DFT results

With PBE0-D3(BJ)//ωB97X-D3(BJ), we obtain for gaseous ReH4 (name: rhenium tetrahydride) an electronic energy difference E(quartet) − E(doublet) of 0.10 eV.

With ωB97M-V//ωB97X-D3(BJ), we obtain for gaseous TaCl2(NH2)⁻ (doublet, anion of: amidodichlorotantalum) (remark: a ground state's spin is unsure) an electronic energy difference E(quartet) − E(doublet) of 0.12 eV.